DFT results

cubic perovskite KSnI3 (space group Pm-3m) | PBEsol | V/N: 45.7 A^3/atom